Computed values

Q: What does r2SCAN+rVV10 give for Ca2Yb2Sb2Te (P212121) (temperature: 300)?
A: The lattice thermal conductivity in its best direction at 300 K by the Boltzmann equation in r2SCAN is 1.30 W/(m K), the mean lattice thermal conductivity with one isotope of each element at 300 K by the Boltzmann equation in r2SCAN is 1.32 W/(m K), the share of the heat-carrying phonons' scattering that is by four-phonon collisions at 300 K by the Boltzmann equation in r2SCAN is 5 %, the free path beyond which half of the heat is carried at 300 K by the Boltzmann equation in r2SCAN is 29.7 nm, the lattice thermal conductivity along a at 300 K by the Boltzmann equation in r2SCAN is 1.30 W/(m K) and the lattice thermal conductivity along b at 300 K by the Boltzmann equation in r2SCAN is 1.30 W/(m K).

Task: estimate the r2SCAN result for orthorhombic lanthanum borate (temperature: 300, grain: 20).
Answer: lattice thermal conductivity in its best direction at 300 K by the Boltzmann equation in r2SCAN 4.35 W/(m K), mean lattice thermal conductivity with one isotope of each element at 300 K by the Boltzmann equation in r2SCAN 4.55 W/(m K), share of the heat-carrying phonons' scattering that is by four-phonon collisions at 300 K by the Boltzmann equation in r2SCAN 6 % and free path beyond which half of the heat is carried at 300 K by the Boltzmann equation in r2SCAN 17.0 nm